| Crystal | Case | Functional | Br kinetic energy perpendicular to the surface at 18.39 fs [eV] | Br kinetic energy perpendicular to the surface at 38.19 fs [eV] | Br kinetic energy perpendicular to the surface at 60.19 fs [eV] | Br kinetic energy perpendicular to the surface at 90.99 fs [eV] | Br kinetic energy perpendicular to the surface at 132.79 fs [eV] |
|---|---|---|---|---|---|---|---|
| initially bare Ge(100), with buckled dimers (p(2×2)), then modified (added HBr: 4.7 per nm²) | recoil ejection of Br from the surface, kick along the outward normal to the Br atom, which has 1 Br-Ge bond to the surface and is outermost, 1.28 nm² cell at 0 K, one trajectory after a recoil of 3.991 eV | r2SCAN molecular dynamics | 3.19 | 2.19 | 1.44 | 0.83 | 0.52 |